Relaxed structures from a DFT study of an N vacancy near the interface of amorphous Al2O3 on amorphous Si3N4

They can include metastable forms and reference structures, such as a clean host or a free molecule. Learned potentials proposed many of the starting structures, and made any amorphous part.

A periodic cell (Al52N71O78Si54, charge -2, net moment 1 μB), relaxed in HSE06:
255
Lattice="11 0 0 0 11 0 0 0 22.616" pbc="T T T"
Si 5.86 1.12 0.233
N 6.61 2.678 0.222
O 0.147 4.749 0.239
Si 0.885 6.223 0.176
N 4.536 4.851 0.273
N 10.747 1.942 0.385
N 0.126 10.238 0.41
O 10.989 7.544 0.508
Si 10.09 8.919 0.656
Al 2.007 9.881 0.745
N 2.311 3.219 0.775
Si 6.004 4.196 0.77
Al 8.812 2.391 0.991
O 8.599 0.598 1.063
Si 3.199 1.73 1.069
N 2.231 6.057 1.185
N 1.984 0.609 1.264
Si 3.158 4.615 1.285
Si 3.368 7.326 1.443
N 6.834 9.094 1.412
Si 0.323 0.675 1.489
N 8.739 6.096 1.659
N 6.1 0.53 1.792
N 2.537 8.694 2.023
Si 7.563 10.662 1.981
N 9.32 9.125 2.119
N 6.448 4.667 2.336
N 4.753 6.985 2.431
N 4.067 1.843 2.546
Si 5.917 8.326 2.645
N 8.857 3.226 2.7
Si 8.157 4.805 2.682
Si 8.772 7.535 2.674
N 3.682 4.45 2.954
Si 4.947 0.377 3.051
N 10.912 0.387 3.099
Si 5.101 5.415 3.192
N 4.849 9.565 3.21
N 7.241 7.55 3.537
Si 3.187 9.307 3.495
Si 9.684 10.136 3.561
N 8.096 10.869 3.614
Si 3.391 2.903 3.729
N 10.027 7.355 3.783
N 2.819 10.958 3.906
N 1.709 2.481 3.992
Si 1.288 0.822 4.083
N 0.34 4.887 4.168
N 8.481 5.124 4.425
Si 8.925 3.126 4.456
N 5.641 0.718 4.557
Si 10.216 5.934 4.668
N 5.673 5.583 4.769
Si 7.196 6.397 4.836
Si 7.241 0.398 4.996
Si 0.753 3.552 5
N 2.679 8.819 5.123
Si 9.996 8.471 5.184
N 7.717 2.212 5.282
N 4.084 2.804 5.34
N 10.28 2.765 5.522
Si 2.684 10.51 5.607
N 1.103 0.184 5.704
Si 4.911 1.384 5.896
N 10.219 6.855 6.128
N 7.231 10.134 6.294
N 7.008 6.927 6.428
Si 10.889 10.189 6.389
N 1.615 3.745 6.484
Si 5.394 5.765 6.474
Si 2.852 7.885 6.511
N 3.79 0.31 6.614
Si 3.307 3.533 6.694
N 4.477 7.339 6.718
Si 7.202 2.863 6.813
N 9.688 0.371 6.931
Si 10.04 2.043 7.146
N 3.936 5.044 7.089
Si 7.212 8.457 7.111
N 6.109 1.544 7.157
N 1.784 6.743 7.226
N 6.281 4.273 7.261
Si 0.084 6.531 7.503
Si 8.326 10.557 7.534
N 8.648 2.782 7.835
N 8.674 8.902 7.897
N 3.108 9.042 7.877
N 0.416 9.484 7.851
Si 0.911 3.905 8.05
N 3.572 2.558 8.125
Si 3.548 0.861 8.219
Si 2.942 5.878 8.193
Si 4.492 8.072 8.231
N 0.287 2.351 8.414
N 10.687 5.033 8.36
N 6.103 8.477 8.591
Si 10.114 8.814 8.73
Si 1.813 9.708 8.743
Si 6.297 1.093 8.817
N 2.1 0.364 8.898
Si 6.015 4.03 8.986
N 2.153 4.613 9.016
N 10.635 7.296 8.999
N 7.647 0.056 9.052
N 4.793 0.47 9.365
N 3.775 6.93 9.402
Si 8.283 3.216 9.464
N 7.485 4.8 9.548
N 6.691 2.538 9.579
Si 3.267 3.463 9.579
Si 1.186 1.573 9.685
Si 10.624 5.913 9.879
N 4.676 4.323 10.013
N 9.908 9.71 10.126
Si 6.151 8.485 10.291
N 1.611 9.188 10.372
Si 8.382 10.337 10.451
N 2.329 2.506 10.637
Al 3.06 8.147 10.726
N 9.354 3.091 10.819
O 6.263 6.775 10.83
Si 7.579 5.741 10.853
N 4.681 9.135 10.929
Si 4.581 10.884 10.939
N 0.256 0.877 10.962
Al 4.52 5.842 10.99
O 9.239 5.941 10.959
Si 0.305 10.098 11.021
O 0.687 5.769 11.063
N 7.444 9.063 11.215
Si 9.839 1.642 11.617
N 8.642 0.471 11.676
O 3.265 0.15 11.94
O 3.387 6.9 11.954
N 5.677 0.455 12.122
Al 9.304 4.378 12.131
Al 2.65 1.797 12.312
O 7.603 5.042 12.409
O 0.078 9.758 12.546
O 4.922 5.214 12.817
Al 0.955 5.771 12.77
Al 7.346 0.313 12.883
Al 7.284 8.476 12.977
O 4.002 2.78 13.101
O 9.936 2.265 13.228
O 10.537 4.732 13.272
Al 4.707 10.227 13.343
Al 5.346 1.746 13.44
O 1.95 4.399 13.365
Al 4.293 7.235 13.469
O 6.155 7.252 13.497
O 1.467 1.687 13.73
O 1.087 7.191 13.688
Al 6.472 5.497 13.806
O 8.883 8.268 13.786
Al 9.934 9.735 13.758
O 7.077 1.767 13.945
Al 0.524 3.297 13.884
Al 3.651 4.402 13.935
O 3.923 8.846 13.921
O 6.61 9.858 13.893
O 8.734 10.908 14.263
O 4.478 0.561 14.471
Al 8.821 1.726 14.807
O 3.776 6.165 14.783
Al 0.998 0.509 15.035
Al 0.865 8.171 15.028
O 0.242 9.829 14.982
O 7.861 5.965 15.077
O 5.95 4.29 15.155
Al 8.811 7.415 15.382
O 8.742 3.412 15.517
Al 7.465 10.28 15.543
O 10.515 1.251 15.709
O 0.524 3.57 15.672
O 3.384 3.687 15.666
O 10.513 7.357 15.961
O 2.338 0.108 16.097
Al 4.259 0.246 16.185
Al 7.463 4.563 16.173
O 2.181 8.26 16.205
Al 3.087 6.749 16.252
O 8.104 8.773 16.305
O 8.171 0.868 16.43
Al 4.946 3.465 16.503
O 6.034 10.688 16.451
O 1.737 5.672 16.605
Al 10.062 3.558 16.663
Al 1.949 3.916 16.663
O 4.881 1.758 16.861
Al 0.155 6.274 17.203
Al 9.922 0.796 17.343
Al 6.619 1.307 17.282
Al 2.325 9.711 17.259
O 6.809 3.19 17.355
O 9.781 5.167 17.369
O 6.797 5.665 17.555
O 4.149 6.81 17.649
O 3.981 10.1 17.578
O 9.601 2.47 17.984
O 9.6 10.168 18.011
O 4.551 4.15 18.1
Al 5.851 6.965 18.218
Al 8.22 8.953 18.181
O 0.498 0.792 18.345
O 1.501 3.398 18.286
O 6.358 8.6 18.268
O 1.356 9.259 18.612
Al 5.424 10.1 18.616
Al 6.308 4.326 18.747
O 6.69 0.405 18.839
O 0.806 6.432 18.82
O 8.963 7.42 18.784
Al 3.67 6.208 19.291
Al 10.976 10.278 19.267
Al 1.486 1.907 19.4
Al 9.181 5.752 19.366
Al 9.211 3.137 19.54
O 7.917 4.452 19.595
O 3.272 1.789 19.688
Al 4.019 3.366 19.659
O 10.343 4.461 19.784
O 5.381 6.142 19.817
Al 1.273 7.817 19.87
Al 1.093 4.819 19.952
O 2.938 4.788 19.971
O 3.091 7.7 19.999
O 8.031 9.462 19.973
O 4.516 10.156 20.145
O 5.703 3.425 20.195
Al 7.896 0.274 20.296
O 9.801 0.264 20.427
O 8.115 2.077 20.385
O 10.845 8.769 20.381
Al 9.182 8.182 20.553
O 1.411 0.533 20.685
O 1.062 3.155 20.912
Al 3.33 0.341 20.964
O 9.068 6.453 21.064
Al 7.224 3.407 21.237
O 1.14 6.333 21.175
Al 4.11 8.698 21.167
O 5.928 8.089 21.422
Al 10.942 0.53 21.685
O 6.756 0.027 21.785
Al 5.339 6.339 21.867
O 2.867 9.748 21.866
O 6.837 5.267 22.203
O 8.827 8.798 22.208
Al 7.013 9.214 22.242
O 8.788 3.762 22.294
N 4.214 1.197 22.391
Al 8.694 5.521 22.534
O 3.968 7.464 22.51
Si 0.814 3.26 22.572

A periodic cell (Al52N71O78Si54, charge -3), relaxed in HSE06:
255
Lattice="11 0 0 0 11 0 0 0 22.616" pbc="T T T"
Si 5.847 1.119 0.212
N 6.599 2.674 0.206
O 0.148 4.737 0.229
Si 0.888 6.211 0.168
N 4.535 4.845 0.263
N 10.757 1.928 0.385
N 0.139 10.227 0.401
O 0 7.538 0.491
Si 10.096 8.91 0.632
N 2.312 3.214 0.77
Si 6.002 4.188 0.761
Al 2.022 9.869 0.751
O 8.585 0.585 0.984
Al 8.824 2.374 0.973
Si 3.203 1.729 1.065
N 2.232 6.05 1.178
N 1.999 0.599 1.258
Si 3.16 4.609 1.283
Si 3.371 7.319 1.437
N 6.829 9.105 1.371
Si 0.343 0.66 1.484
N 8.769 6.068 1.621
N 6.082 0.532 1.768
Si 7.548 10.675 1.928
N 2.555 8.688 2.032
N 9.327 9.105 2.089
N 6.456 4.661 2.321
N 4.759 6.975 2.412
N 4.068 1.844 2.539
Si 8.177 4.779 2.644
Si 8.8 7.505 2.636
Si 5.933 8.317 2.609
N 8.871 3.201 2.673
N 3.686 4.445 2.946
Si 4.947 0.376 3.052
N 10.937 0.351 3.088
Si 5.105 5.408 3.187
N 4.881 9.556 3.206
N 7.252 7.501 3.453
Si 3.224 9.287 3.512
Si 9.668 10.136 3.522
N 8.113 10.927 3.53
Si 3.401 2.899 3.736
N 10.041 7.342 3.759
N 2.85 10.942 3.91
N 1.725 2.456 4.002
Si 1.31 0.797 4.083
N 0.347 4.837 4.106
Si 8.955 3.172 4.449
N 8.509 5.094 4.378
N 5.664 0.756 4.536
Si 10.28 5.929 4.64
N 5.67 5.572 4.763
Si 7.209 6.347 4.766
Si 7.297 0.497 4.925
Si 0.77 3.54 5.002
N 2.739 8.801 5.146
Si 9.919 8.453 5.167
N 7.733 2.27 5.27
N 4.1 2.821 5.344
N 10.293 2.778 5.537
Si 2.703 10.493 5.621
N 1.107 0.141 5.684
Si 4.93 1.394 5.893
N 10.338 6.82 6.095
N 7.381 10.247 6.149
N 7.105 6.988 6.304
Si 7.942 8.491 6.308
Si 10.86 10.211 6.412
N 1.636 3.775 6.478
Si 5.44 5.818 6.488
N 3.797 0.331 6.609
Si 2.933 7.902 6.566
Si 3.333 3.565 6.702
Si 7.214 2.89 6.821
N 4.555 7.362 6.8
N 9.707 0.4 7.021
N 3.974 5.07 7.108
N 6.12 1.562 7.16
Si 10.046 2.064 7.176
N 6.315 4.316 7.269
N 1.842 6.767 7.26
Si 0.145 6.549 7.508
Si 8.279 10.575 7.558
N 8.654 2.821 7.848
N 8.679 8.934 7.833
N 0.44 9.467 7.832
N 3.148 9.066 7.902
N 3.58 2.571 8.13
Si 0.934 3.933 8.051
Si 3.539 0.869 8.22
Si 2.991 5.91 8.234
Si 4.59 8.132 8.309
N 0.304 2.388 8.421
N 10.71 5.056 8.361
Si 10.1 8.832 8.691
Si 1.826 9.708 8.741
Si 6.278 1.102 8.833
N 2.084 0.377 8.89
N 6.022 8.639 8.874
Si 6.008 4.061 8.993
N 2.175 4.631 9.018
N 10.633 7.319 8.987
N 7.629 0.08 9.074
N 4.766 0.479 9.389
Si 8.267 3.24 9.476
N 3.766 6.96 9.468
N 6.676 2.56 9.572
Si 3.269 3.474 9.587
N 7.466 4.825 9.582
Si 1.181 1.587 9.689
Si 10.61 5.94 9.87
N 4.672 4.34 10.032
N 9.873 9.708 10.104
N 1.603 9.206 10.376
Si 6.069 8.544 10.476
Si 8.351 10.336 10.468
N 2.32 2.524 10.645
N 9.344 3.112 10.828
Al 3.041 8.163 10.791
Si 7.554 5.777 10.882
N 0.233 0.886 10.95
Al 4.503 5.864 11.012
O 9.223 5.972 10.963
O 6.239 6.786 10.958
Si 0.273 10.104 11
Si 4.547 10.94 10.978
O 0.665 5.779 11.064
N 7.421 9.118 11.339
N 4.627 9.188 11.265
Si 9.822 1.653 11.616
N 8.63 0.488 11.68
O 3.223 0.207 11.963
O 3.35 6.891 12.014
N 5.665 0.509 12.12
Al 9.3 4.417 12.117
Al 2.633 1.842 12.332
O 7.608 5.059 12.438
O 0.046 9.748 12.526
O 4.91 5.205 12.841
Al 0.956 5.769 12.765
Al 7.315 0.281 12.868
O 3.993 2.776 13.149
Al 7.264 8.468 13.052
O 9.926 2.257 13.24
O 10.529 4.735 13.273
Al 4.643 10.148 13.277
O 1.937 4.388 13.367
Al 5.324 1.712 13.471
Al 4.262 7.245 13.523
O 6.126 7.252 13.583
O 1.446 1.697 13.742
O 1.063 7.18 13.703
Al 9.916 9.718 13.747
Al 6.453 5.491 13.816
O 8.876 8.245 13.818
Al 0.495 3.296 13.886
Al 3.639 4.399 13.948
O 6.576 9.857 13.927
O 7.06 1.729 13.981
O 3.882 8.831 14.063
O 8.722 10.884 14.267
O 4.456 0.495 14.452
Al 8.799 1.709 14.793
O 3.747 6.139 14.809
Al 0.98 0.504 15.028
Al 0.845 8.165 15.035
O 0.23 9.822 14.969
O 7.854 5.948 15.101
O 5.932 4.28 15.17
Al 8.797 7.401 15.405
O 8.723 3.397 15.524
Al 7.441 10.272 15.542
O 10.499 1.242 15.713
O 0.5 3.571 15.678
O 3.359 3.671 15.678
O 10.497 7.35 15.977
O 2.311 0.1 16.1
Al 4.246 0.204 16.158
Al 7.443 4.543 16.174
O 2.134 8.238 16.239
Al 3.066 6.745 16.266
O 8.085 8.764 16.315
O 8.156 0.85 16.434
Al 4.924 3.444 16.498
O 6.022 10.656 16.493
O 1.723 5.658 16.621
Al 10.04 3.546 16.665
Al 1.928 3.904 16.666
O 4.873 1.732 16.825
Al 0.146 6.266 17.205
Al 9.902 0.784 17.338
Al 6.606 1.293 17.278
Al 2.297 9.707 17.258
O 6.796 3.168 17.36
O 9.77 5.157 17.386
O 6.784 5.648 17.565
O 3.955 10.077 17.565
O 4.136 6.795 17.657
O 9.587 2.458 17.987
O 9.586 10.157 18.017
O 4.542 4.126 18.099
Al 5.837 6.948 18.224
Al 8.202 8.944 18.178
O 0.482 0.784 18.345
O 1.482 3.391 18.294
O 6.344 8.581 18.277
O 1.344 9.258 18.623
Al 5.413 10.092 18.581
Al 6.299 4.303 18.742
O 6.679 0.398 18.841
O 0.784 6.424 18.825
O 8.951 7.412 18.774
Al 9.179 5.734 19.338
Al 3.657 6.199 19.298
Al 10.963 10.272 19.269
Al 1.474 1.895 19.398
Al 9.204 3.122 19.544
O 7.91 4.437 19.589
O 3.262 1.777 19.674
Al 4.01 3.353 19.658
O 10.335 4.443 19.786
O 5.365 6.128 19.823
Al 1.084 4.801 19.945
Al 1.262 7.808 19.869
O 2.929 4.775 19.968
O 3.078 7.693 19.998
O 8.018 9.45 19.975
O 4.505 10.146 20.121
O 5.693 3.411 20.192
Al 7.882 0.267 20.288
O 9.792 0.255 20.429
O 8.103 2.064 20.378
O 10.835 8.758 20.38
Al 9.175 8.163 20.537
O 1.404 0.52 20.68
O 1.059 3.139 20.909
Al 3.325 0.33 20.953
O 9.069 6.434 21.041
Al 7.216 3.398 21.228
O 1.14 6.317 21.168
Al 4.111 8.692 21.154
O 5.924 8.078 21.404
Al 10.937 0.519 21.684
O 6.733 0.021 21.761
Al 5.336 6.329 21.858
O 2.875 9.743 21.865
O 6.838 5.255 22.188
O 8.832 8.781 22.188
Al 7.016 9.21 22.205
O 8.792 3.739 22.269
N 4.204 1.204 22.37
Al 8.701 5.498 22.505
O 3.965 7.457 22.5
Si 0.817 3.248 22.569
